| Formula | Space group | Functional | Result |
|---|---|---|---|
| CdScTe3Tl | P21/m | r2SCAN+rVV10 | average net Bader charge per Tl atom 0.53 e; average net Bader charge per Cd atom 0.49 e; average net Bader charge per Sc atom 1.70 e; average net Bader charge per Te atom -0.90 e |
| ordered Mg0.8Zn0.2Pt | P4/mmm | DFT (r2SCAN) | average net Bader charge per Mg atom 1.62 e; average net Bader charge per Pt atom -1.43 e; average net Bader charge per Zn atom 0.67 e |